We ran HSE06 on interstitial Ir in alpha-quartz SiO2 (P3221) (charge +2, spin 1/2, about C1 symmetry) and found that its spin population summed over all Ir atoms is 0.85 electrons, its spin population summed over all O atoms is 0.14 electrons and its spin population summed over all Si atoms is 0.00 electrons.
We ran r2SCAN on HSE06 geometries on Ir on the Zr site (IrZr) in baddeleyite (O2Zr) (q = -2, S = 1/2, approximately C1 symmetry) (remark: this charge is never the stable one) and found that its spin population summed over all Ir atoms is 0.80 electrons, its spin population summed over all O atoms is 0.20 electrons and its spin population summed over all Zr atoms is 0.00 electrons.